| formula | case | method | remark | result |
|---|---|---|---|---|
| low-cristobalite SiO₂ (101) facet terminated by single silanols at 4.9/nm² | C atom (in C4H12NO3Si; bonded to 3 H and N; one of 2 alike) of the adsorbed product of the step O-SiMe2(NMe2)* + O3 → O-SiMe(NMe2)(CH2-OOOH)* (earlier: SiMe2(NMe2)2 binds at O-H and loses NMe2 as HNMe2), adsorbed at a surface density of 0.61 × 10¹⁴ per cm² | r²SCAN ΔSCF on r²SCAN+rVV10 geometries | not checked against measurements; the product may have lower forms | carbon 1s core-level shift (CLS) vs. the C atom with 3 H and one N as nearest neighbours in the free SiMe2(NMe2)2 molecule 0.19 eV; C 1s XPS binding energy shift due to initial-state effects, relative to C attached to 3 H and N in bis(dimethylamino)dimethylsilane (BDMADMS) vapor 0.82 eV; final-state term of the C 1s CLS vs C bonded to 3 H and N in SiMe2(NMe2)2(g) -0.63 eV |
| HfO₂ (amorphous, 6.7 surface OH per nm²) | C atom (bonded to 3 H and S) of intact adsorbed MeSH, adsorbed at a surface density of 0.84 × 10¹⁴ per cm² | r²SCAN ΔSCF on r²SCAN+rVV10 geometries | not checked against measurements; one small patch, and a learned potential made the glass | core-level C 1s binding-energy shift (relative to C bonded to 3 H and S in gaseous MeSH) -1.21 eV; initial-state part of the C 1s shift (relative to C bonded to 3 H and S in gaseous MeSH) 0.25 eV; final-state (screening) part of the C 1s shift (relative to C bonded to 3 H and S in gaseous MeSH) -1.46 eV |